{"formula": "a-SiO2 surface terminated by 4.1 Si-CH3 nm⁻²", "case": "reaction SiMe3(NMe2) → SiMe3* + NMe2* (opening one of the surface's Si-O bonds; SiMe3(NMe2) = (dimethylamino)trimethylsilane), supercell area of 1.45 nm²", "xc": "r2SCAN+rVV10", "remark": "an unconfirmed saddle; one patch of a glass that a learned potential made; the slab may have a lower form", "d_TS(Si–O) of the bond formed in the reaction [Å]": 1.71, "d_TS(N–Si) of the bond formed in the reaction [Å]": 1.77, "d_TS(Si–N) of the bond cleaved in the reaction [Å]": 2.62, "d_TS(O–Si) of the bond cleaved in the reaction [Å]": 2.21, "lower bound on the magnitude of the imaginary vibrational frequency at the transition state [cm^-1]": 44}